When a vacancy of Mo in free-standing monolayer MoS2 (2H) under 2% biaxial compression is calculated with dielectric-dependent range-separated hybrid r2SCAN, the q at EF = E_VBM + Eg/2 is 0.00 e, the highest stable charge state is 1 e and the smallest stable q (signed) is -2 e.

When interstitial H inside the layer in free-standing monolayer 2H-WSe2 is calculated with rev-vdW-DF2, the q at EF = E_VBM + Eg/2 is 1 e.